{"compound": "amorphous indium gallium zinc oxide with an atomic ratio of In:Ga:Zn = 5:1:3", "system": "O atom (of a hydroxyl; neighbours Zn at 1.96 Å (which has 4 O), In at 2.10 Å (5 O); H at 0.975 Å; 0.97 Å from the defect) at interstitial H (charge -1; as a hydroxyl; nearest metals Zn at 2.4 Å, Zn at 2.5 Å, In at 2.5 Å, In at 2.9 Å and In at 3.3 Å)", "method": "DFT (r2SCAN)", "remark": "not checked against measurements; a learned potential made the glass; it may ionize in a larger cell; metals trap two of the electrons, and in HSE06 such forms are almost never as stable as charge +1; includes a lasting rearrangement of the glass; without the cell's charged background, about 0.2 eV higher per unit of positive charge; with the core hole its sign may differ", "initial-state O 1s binding energy relative to the average for oxygen in the defect-free film [eV]": 1.42, "O 1s BE shift (initial state only, same atom, defective minus pristine) [eV]": 1.09}
{"compound": "InGaZnO4 in the amorphous phase", "system": "O atom (bonded to 1 In, 1 Ga and 2 Zn; 2.76 Å from the defect) at an O vacancy (charge +2; the missing O was bonded to 1 In, 2 Ga and 1 Zn; nearest metals In at 2.3 Å, Zn at 2.3 Å, Ga at 2.4 Å, Ga at 2.7 Å and Ga at 2.9 Å)", "method": "DFT (r2SCAN)", "remark": "not checked against measurements; a learned potential made the glass; includes a lasting rearrangement of the glass; without the cell's charged background, about 0.2 eV higher per unit of positive charge; with the core hole its sign may differ", "initial-state O 1s binding energy relative to the average for oxygen in the defect-free film [eV]": 0.38, "O 1s BE shift (initial state only, same atom, defective minus pristine) [eV]": 0.43}
{"compound": "amorphous indium gallium zinc oxide with an atomic ratio of In:Ga:Zn = 2:2:1", "system": "O atom (bonded to 1 In, 1 Ga and 1 Zn; 3.74 Å from the defect) at interstitial H (charge -1; as H on metal; nearest metals Zn at 1.7 Å, Ga at 1.7 Å, Ga at 3.1 Å, Ga at 3.4 Å and Zn at 3.5 Å)", "method": "DFT (r2SCAN)", "remark": "not checked against measurements; a learned potential made the glass; usually not the lowest form at this charge; without the cell's charged background, about 0.2 eV higher per unit of positive charge; with the core hole its sign may differ", "initial-state O 1s binding energy relative to the average for oxygen in the defect-free film [eV]": 0.24, "O 1s BE shift (initial state only, same atom, defective minus pristine) [eV]": 0.03}
{"compound": "amorphous indium gallium zinc oxide with an atomic ratio of In:Ga:Zn = 1:3:2", "system": "O atom (bonded to 1 In and 3 Zn; 3.44 Å from the defect) at interstitial H (charge -1; as H on metal; nearest metals Ga at 1.6 Å, Zn at 2.0 Å, Ga at 2.6 Å, Ga at 2.9 Å and Ga at 3.0 Å)", "method": "DFT (r2SCAN)", "remark": "not checked against measurements; a learned potential made the glass; usually not the lowest form at this charge; without the cell's charged background, about 0.2 eV higher per unit of positive charge; with the core hole its sign may differ", "initial-state O 1s binding energy relative to the average for oxygen in the defect-free film [eV]": -0.55, "O 1s BE shift (initial state only, same atom, defective minus pristine) [eV]": 0.17}
{"compound": "non-crystalline Ga-Zn oxide of metal composition Ga:Zn = 1:2", "system": "O atom (bonded to 2 Ga and 1 Zn; 3.87 Å from the defect) at an O vacancy holding two H (charge +2; as one H on metal and a hydroxyl; the missing O was bonded to 2 Ga and 1 Zn; nearest metals Ga at 1.8 Å, Ga at 1.9 Å, Zn at 2.3 Å, Zn at 2.7 Å and Zn at 3.6 Å)", "method": "DFT (r2SCAN)", "remark": "not checked against measurements; a learned potential made the glass; without the cell's charged background, about 0.2 eV higher per unit of positive charge; with the core hole its sign may differ", "initial-state O 1s binding energy relative to the average for oxygen in the defect-free film [eV]": -0.01, "O 1s BE shift (initial state only, same atom, defective minus pristine) [eV]": 0.15}
{"compound": "amorphous indium gallium zinc oxide with an atomic ratio of In:Ga:Zn = 10:1:1", "system": "O atom (bonded to 4 In; 3.04 Å from the defect) at an O vacancy (charge +2; the missing O was bonded to 3 In; nearest metals In at 2.3 Å, In at 2.3 Å, In at 2.5 Å, In at 3.1 Å and In at 3.2 Å)", "method": "DFT (r2SCAN)", "remark": "not checked against measurements; a learned potential made the glass; without the cell's charged background, about 0.2 eV higher per unit of positive charge; with the core hole its sign may differ", "initial-state O 1s binding energy relative to the average for oxygen in the defect-free film [eV]": -0.04, "O 1s BE shift (initial state only, same atom, defective minus pristine) [eV]": 0.21}
{"compound": "non-crystalline In-Zn oxide of metal composition In:Zn = 1:1", "system": "O atom (bonded to 3 In and 1 Zn; 3.07 Å from the defect) at an O vacancy holding one H (charge +1; as H on metal; the missing O was bonded to 3 In and 1 Zn; nearest metals Zn at 1.9 Å, In at 2.2 Å, In at 2.6 Å, In at 2.7 Å and Zn at 2.7 Å)", "method": "DFT (r2SCAN)", "remark": "not checked against measurements; a learned potential made the glass; without the cell's charged background, about 0.2 eV higher per unit of positive charge; with the core hole its sign may differ", "initial-state O 1s binding energy relative to the average for oxygen in the defect-free film [eV]": 0.20, "O 1s BE shift (initial state only, same atom, defective minus pristine) [eV]": 0.07}
{"compound": "amorphous indium gallium zinc oxide with an atomic ratio of In:Ga:Zn = 3:1:2", "system": "O atom (bonded to 3 In and 1 Zn; 3.57 Å from the defect) at interstitial H (charge -1; as a hydroxyl; nearest metals Zn at 2.2 Å, In at 2.4 Å, In at 2.6 Å, In at 2.7 Å and Ga at 3.0 Å)", "method": "DFT (r2SCAN)", "remark": "not checked against measurements; a learned potential made the glass; metals trap two of the electrons, and in HSE06 such forms are almost never as stable as charge +1; without the cell's charged background, about 0.2 eV higher per unit of positive charge; with the core hole its sign may differ", "initial-state O 1s binding energy relative to the average for oxygen in the defect-free film [eV]": 0.20, "O 1s BE shift (initial state only, same atom, defective minus pristine) [eV]": 0.06}
{"compound": "amorphous indium gallium zinc oxide with an atomic ratio of In:Ga:Zn = 2:1:1", "system": "O atom (bonded to 1 In and 2 Ga; 3.00 Å from the defect) at interstitial H (charge -1; as a hydroxyl; nearest metals Ga at 2.5 Å, Ga at 2.6 Å, In at 2.8 Å, Ga at 3.1 Å and Ga at 3.1 Å)", "method": "DFT (r2SCAN)", "remark": "not checked against measurements; a learned potential made the glass; it may ionize in a larger cell; metals trap two of the electrons, and in HSE06 such forms are almost never as stable as charge +1; includes a lasting rearrangement of the glass; without the cell's charged background, about 0.2 eV higher per unit of positive charge; with the core hole its sign may differ", "initial-state O 1s binding energy relative to the average for oxygen in the defect-free film [eV]": 0.03, "O 1s BE shift (initial state only, same atom, defective minus pristine) [eV]": -0.16}
{"compound": "amorphous indium gallium zinc oxide with an atomic ratio of In:Ga:Zn = 4:1:1", "system": "O atom (bonded to 3 In and 1 Zn; 3.17 Å from the defect) at an O vacancy holding two H (charge +2; as one H on metal and a hydroxyl; the missing O was bonded to 4 In; nearest metals In at 2.1 Å, In at 2.2 Å, In at 2.3 Å, In at 2.7 Å and In at 3.6 Å)", "method": "DFT (r2SCAN)", "remark": "not checked against measurements; a learned potential made the glass; includes a lasting rearrangement of the glass; without the cell's charged background, about 0.2 eV higher per unit of positive charge; with the core hole its sign may differ", "initial-state O 1s binding energy relative to the average for oxygen in the defect-free film [eV]": 0.05, "O 1s BE shift (initial state only, same atom, defective minus pristine) [eV]": 0.20}
{"compound": "Ga2O3 in the amorphous phase", "system": "O atom (bonded to 3 Ga; to 4 Ga without the defect; 1.69 Å from the defect) at an O vacancy (charge +2; the missing O was bonded to 3 Ga; nearest metals Ga at 1.7 Å, Ga at 2.0 Å, Ga at 2.0 Å, Ga at 3.0 Å and Ga at 3.5 Å)", "method": "DFT (r2SCAN)", "remark": "not checked against measurements; a learned potential made the glass; includes a lasting rearrangement of the glass; without the cell's charged background, about 0.2 eV higher per unit of positive charge; with the core hole its sign may differ", "initial-state O 1s binding energy relative to the average for oxygen in the defect-free film [eV]": 0.14, "O 1s BE shift (initial state only, same atom, defective minus pristine) [eV]": 0.29}
{"compound": "amorphous In-Ga oxide (In:Ga = 2:1)", "system": "O atom (neighbours Ga at 1.91 Å (which has 4 O), In at 2.11 Å (5 O), In at 2.17 Å (6 O), Ga at 2.19 Å (5 O)), defect-free, quenched sample 1", "method": "DFT (r2SCAN)", "remark": "not checked against measurements; a learned potential made the glass", "initial-state O 1s binding energy relative to the average for oxygen in the defect-free film [eV]": 0.21}